DFT results

DFT-HSE06 gives MgZn3O4 (Cm) an average volume per atom of 11.9 Å3/atom.